Calculated properties

Q: What does rev-vdW-DF2 give for an ordered monolayer of the silanetriol C6H3F5O3Si (O-H* + R-Si(OH)3 → O-Si(OH)2R* + H2O, R = pentafluorophenyl) on α-quartz SiO2(0001) with 9.7 geminal silanols per nm² (remark: this kind of calculation missed its lab check; the silanes aren't cross-linked; at one density or more, includes a rearrangement of the surface)?
A: The grafting density σ with the lower energy per molecule (tested at 2.44 and 3.25) is 2.44 molecules/nm².

Task: estimate the r2SCAN+rVV10 result for the band of the bend of OH bonded to two Hf (the lower in wavenumber of 2 such; 2 modes per cell) at the reacting site before the step O-H* + Si2Cl6 → O-Si(SiCl3)Cl2* + HCl (SiCl3 = trichlorosilyl) on HfO2(-111) (monoclinic, hydroxylated, terminal OH 2.3/nm², bridging OH 2.3/nm²) (1.3 nm² supercell) (remark: such values missed their lab check in r2SCAN+rVV10).
Answer: lowest harmonic frequency in the band 923 cm⁻¹ and ν̃_harm of the band's highest-wavenumber component 943 cm⁻¹

Task: estimate the hybrid DFT (HSE06) result for the V_Mg-Ga_Mg associate in rocksalt MgO (charge +1, spin 1, about C2v symmetry, nucleus: O with 6 Mg at 2.08 to 2.15 Å, 2.93 Å from the atom with the most spin, mean of 4 alike).
Answer: ¹⁷O isotropic hyperfine coupling constant -1.20 MHz, anisotropic ¹⁷O hyperfine coupling constant b (A∥ = a + 2b) -2.69 MHz, ¹⁷O nuclear quadrupole coupling e²Qq/h -0.72 MHz, nuclear quadrupole coupling asymmetry η 0.50, site spin magnetisation (Voronoi-cell integration) 0.029 electrons and s contribution to the site's PAW-sphere spin magnetisation 0.001 electrons

Task: estimate the HSE06 on r2SCAN geometries result for an O atom (bonded to 3 Zn; 3.13 Å from the defect) at an O vacancy with one H 3.8 Å away (charge -1; as H on metal; the missing O was bonded to 1 In, 1 Ga and 2 Zn; the metals nearest to the vacant site are Zn at 1.6 Å, In at 1.6 Å, Zn at 2.1 Å, Zn at 2.4 Å and Ga at 2.9 Å) in amorphous In-Ga-Zn oxide (In:Ga:Zn = 1:1:4) (remark: such values missed their lab check; a learned potential made the glass; it may ionize in a larger cell; metals trap two of the electrons, and in HSE06 such forms are almost never as stable as charge +1).
Answer: ¹⁷O QCC (C_Q) 3.40 MHz

Task: estimate the RPBE result for an ordered alloy with Y on 1 of 16 Ru sites in Ru in P63/mmc, no. 194 (neutral Ru15Y supercell, space group P-6m2, uniaxial tension along [0001], all other stress components relaxed).
Answer: σ_true (tension, ε = 15%) 25.6 GPa, σ_true (tension, ε = 17.5%) 25.5 GPa and σ_true (tension, ε = 20%) 24.8 GPa

Task: estimate the DFT (r2SCAN) result for Si on Y's site next to Zr on Y's site in cubic Y2O3 in Ia-3 (charge 0, C1 symmetry, local vibrational mode: the highest of 3) (remark: its lab check passed, but had no case like this).
Answer: isotopic shift Δν in the harmonic approximation (³⁰Si relative to ²⁸Si at the Si atom of the defect) -10.0 cm⁻¹ and harmonic wavenumber shift Δν for ¹⁸O-for-¹⁶O substitution at one oxygen atom 1.70 Å from the defect's silicon -12.6 cm⁻¹

Q: What does rev-vdW-DF2 on r2SCAN+rVV10 geometries give for one Kr atom in amorphous La2Si2O7 (at one cell's bottleneck, in a ring of 5 La and 5 O atoms, centred 1.63 Å from the nearest atom of the undisturbed glass, closest contact Kr to O 2.67 Å) (remark: not checked against measurements; a learned potential made the glass; bonds of the glass change; a lower path may be missing; the top is approximate, as no saddle converged)?
A: The percolation barrier for permeation through the glass, measured from the free gas is 3.42 eV and the percolation barrier for diffusion through the glass, measured from the deepest site is 3.34 eV.

Task: estimate the RPBE//r2SCAN+rVV10 result for the reaction AsH2C(CH3)3(g) + CH3* → AsHC(CH3)3* + CH4(g) (exchange with a surface group; the molecule's H atom bonds to the surface group's C atom, and the rest of the molecule stays on the surface) at a surface Ga atom on GaSb (110) surface, otherwise clean (co-adsorbed H on an adjacent Sb, slab supercell with 1.58 nm² surface area per side) (remark: not checked against measurements).
Answer: adsorption energy before reaction (negative if bound) -0.06 eV, energy of the separated products relative to the separated reactants -0.54 eV, product-complex energy relative to the separated reactants (products adsorbed, not yet desorbed) -0.37 eV and energy needed to release the adsorbed product into the gas phase -0.17 eV

Task: estimate the spin-polarized r2SCAN+rVV10 on geometries relaxed without spin result for a shorted capacitor of wurtzite Ga0.67Sc0.33N (0001) between N-ended VN(111) electrodes (8 cation planes thick, ordered alloy with zigzag chains of the rarer cation, rock-salt VN strained to fit the film, abrupt single-domain model) (remark: the same calculation in r2SCAN+rVV10 missed its lab check; an electrode reconstructed; includes any change in the interface's bonding).
Answer: change in electron Schottky barrier height on polarization reversal (P away from minus toward the electrode) 0.33 eV

Q: What does DFT (LDA) give for wurtzite AlN co-doped with Mg (25% of cation sites) and V (12.5% of cation sites) (cell relaxed to zero stress, single Al30Mg12V6N48 SQS, all units switched together via the layered hexagonal phase) (remark: the same calculation in r2SCAN+rVV10 missed its lab check; real films switch at far lower fields)?
A: The homogeneous-switching coercive field from the path's steepest slope, forward is 11.7 MV/cm and the intrinsic switching field from the maximum slope of the energy path, backward is 11.8 MV/cm.

Q: What does r2SCAN+rVV10 give for an Os monomer on bare AlN(10-10) (remark: this method missed its lab check on metal adatoms; functionals disagree on its spin)?
A: The adsorption energy relative to the free atom (negative = bound) is -3.486 eV.

Task: estimate the RPBE on r2SCAN geometries result for dissolved Re in RuSi in Pm-3m, no. 221 (Δμi ≤ 0 and vacancy E_f ≥ 0 as the only bounds on the rich limits, no limits from other compounds) (remark: the same calculation in r2SCAN missed its lab check; may not be converged with the cell's size; this route is in doubt).
Answer: equilibrium Ea for Si-vacancy-assisted diffusion from the ground-state site, Ru-rich 4.61 eV and equilibrium activation energy Q for diffusion via Si vacancies in the Si-rich limit, measured from its lowest-energy site 6.02 eV

Q: What does optB88-vdW//rev-vdW-DF2 give for the reaction AlH2I* → AlH2* + I* on Al/Cu-terminated η2-CuAl(001) (axes b < c < a) (remark: this method puts whole depositions too far uphill)?
A: The ΔrE for separately adsorbed species is -0.14 eV.

Q: What does HSE06 on r2SCAN geometries give for an O atom (bonded to 2 In and 1 Ga; 3.21 Å from the defect) at an O vacancy holding one H (charge -1; as H on metal; the missing O was bonded to 1 In and 2 Ga; nearest metals In at 1.8 Å, Ga at 2.0 Å, Ga at 2.2 Å, Ga at 3.3 Å and Ga at 3.5 Å) in a-InGaO (In:Ga = 1:5) (remark: such values missed their lab check; a learned potential made the glass; metals trap two of the electrons, and in HSE06 such forms are almost never as stable as charge +1)?
A: The ¹⁷O QCC (C_Q) is 3.63 MHz.

Q: What does PW6B95-D3(BJ)//ωB97X-D3(BJ) give for the gas-phase protolysis SiHF2CH3 + HF → SiHF3 + CH4 (remark: the same calculation in ωB97M-V missed its lab check on activation energies)?
A: The enthalpy of activation at 298 K (singlet pathway, from separated reactants) is 126.2 kJ/mol.

Q: What does DFT (r2SCAN) give for an O atom (neighbours Zn at 1.97 Å (which has 4 O), In at 2.09 Å (6 O), In at 2.22 Å (4 O), In at 2.33 Å (6 O); 3.73 Å from the defect) at an O vacancy holding one H (charge -1; as H on metal; the missing O was bonded to 3 In and 1 Ga; nearest metals In at 2.0 Å, Ga at 2.1 Å, In at 2.2 Å, In at 2.2 Å and Zn at 3.3 Å) in amorphous In-Ga-Zn-O (In:Ga:Zn = 3:1:2) (remark: not checked against measurements; a learned potential made the glass; it may ionize in a larger cell; metals trap two of the electrons, and in HSE06 such forms are almost never as stable as charge +1; without the cell's charged background, about 0.2 eV higher per unit of positive charge; with the core hole its sign may differ)?
A: The O 1s binding energy shift in the initial-state approximation, relative to the O mean in the pristine film is -0.34 eV and the O 1s BE shift (initial state only, same atom, defective minus pristine) is -0.39 eV.

Q: What does DFT-PBEsol give for the band of the scissor of NH2 bonded to Si (2 modes per cell) at the reacting site before the step N-H* + SiMe3(NMe2) → N-SiMe3* + HNMe2 on β-Si3N4(10-10) with 4.5 NH2 and 4.5 NH per nm² (1.3 nm² cell) (remark: such values missed their lab check in r2SCAN+rVV10)?
A: The ω_harm (intensity-weighted mean) is 1520 cm⁻¹.

Q: What does rev-vdW-DF2 with spin-orbit coupling give for AbBcBbA BcCaCcB-stacked bilayer WSi2N4 with parallel layer orientation (at 8 GPa vertical pressure, sites listed from the bottom up, capitals for anions) (remark: not checked against measurements)?
A: The valence band edge Ev at the zone centre relative to the vacuum above the top surface is -4.792 eV, the projected weight of the highest-energy valence band state on layer 1 from the bottom is 97 %, the projected weight of the highest-energy valence band state on layer 2 from the bottom is 3 %, the CBM at K vs. vacuum (top surface) is -3.249 eV, the CBM weight on layer 1 from the bottom is 0.00 % and the CBM weight on layer 2 from the bottom is 100 %.

Task: estimate the binary-encounter-Bethe (BEB) theory on G0W0 levels//ωB97X-D3(BJ) result for gaseous SiF3(Me-amd) (name: (N,N'-dimethylacetamidinato)trifluorosilane) (remark: not checked against measurements).
Answer: total electron-impact ionization cross section at 70 eV 19.6 Å², total electron-impact ionization cross section at 100 eV 19.9 Å², total electron-impact ionization cross section at 200 eV 16.8 Å², total electron-impact ionization cross section at 500 eV 10.4 Å² and total electron-impact ionization cross section at 1000 eV 6.41 Å²

Task: estimate the RPBE//rev-vdW-DF2 result for SiH3N(CH3)2 adsorbed on Ni-terminated δ-Ni2Si(100) (axes b < a < c) precovered with 13.4 Si per nm² (1.05 nm² cell) (remark: the same calculation in rev-vdW-DF2 missed its lab check on clean surfaces; the surface itself rearranges).
Answer: adsorption energy (negative values indicate binding) 0.13 eV

Q: What does DD-PBE0 on HSE06 geometries give for Ga-site Tc in monoclinic gallium oxide (charge +1, spin 3/2, on the Ga site with 6 O at a mean 2.00 Å, about Cs symmetry, nucleus: Ga with 6 O at 1.92 to 2.13 Å, 3.1 Å from the atom with the most spin, mean of 2 alike) (remark: the isotropic part lacks core polarization)?
A: The ⁶⁹Ga isotropic hyperfine coupling is 34.2 MHz and the ⁶⁹Ga anisotropic hyperfine parameter b (A∥ = a + 2b) is 1.27 MHz.

Task: estimate the DFT (r2SCAN) result for α-Ga2O3 (R-3c) with Ta/(Ta+Ga) = 3.12% (1.3×10²¹ cm⁻³) (periodic array of neutral dopants, at the undoped r2SCAN lattice, site symmetry 1) (remark: not checked against measurements; another form is close in energy, and other methods may prefer it).
Answer: interatomic distance from Ta averaged over its first nearest neighbors (1NN) 2.044 Å, shortest distance from Ta to an atom in its first coordination shell 1.919 Å, length of the longest bond between tantalum and its nearest neighbours 2.118 Å, distance of Ta from the ideal lattice position 0.05 Å, mag. moment/dopant 1.01 Bohr magnetons and mean bond distance between the atom to be replaced and its first neighbours in the perfect host crystal 1.999 Å

Task: estimate the PBE0-D3(BJ) on r2SCAN+rVV10 geometries result for the reaction C-C + HBr → C-Br + H-C of one molecule with one C-C bond in amorphous C96H54 (a-C:H, [H] = 36 at.%) (C–C bond of 1.55 Å selected to give a low product energy, with 1 H and 2 C around the attacked C and 1 H plus 3 C on the leaving C, at angles of 103°, 114° and 117° to the bond) (remark: the glass is a bond-switching model; the molecule splits at another bond first).
Answer: computed band gap Eg of the simulation cell (Γ point, product) 3.45 eV

Task: estimate the PBEsol ΔSCF on r2SCAN+rVV10 geometries result for a C atom (bonded to 3 H and C) of intact adsorbed EtSH on fluorinated w-ZnO(10-10), 11.9 F nm⁻² (coverage = 0.75/nm2) (remark: its lab check passed, but had no case like this; the surface is metastable, as it has a lower form; a bond of the surface opens).
Answer: C 1s binding energy (referenced to the vacuum level of the adsorbate-free surface, calibrated to one measured line) 291.30 eV